Co3PdSiGe3 (Cm) by r2SCAN+rVV10 => formation energy -0.14 eV/atom